Simulation summary

Task: estimate the r²SCAN+rVV10 result for the reaction O-InMe2* + H2Se → O-InMe(SeH)* + CH4 (co-reactant's ligand exchange; following O-H* + InMe3 → O-InMe2* + CH4; the grafted In is bonded to one O and one OH of the surface) on α-cristobalite SiO2(101) with 4.9 single silanols per nm² (1.63 nm² cell).
Answer: TS bond length of the new In-Se bond 2.73 angstrom, TS bond length of the new H-O bond 1.05 angstrom, TS bond length of the new H-C bond 1.57 angstrom, TS bond length of the scissile Se-H bond 2.07 angstrom, TS bond length of the scissile O-H bond 1.11 angstrom and TS bond length of the scissile In-C bond 2.30 angstrom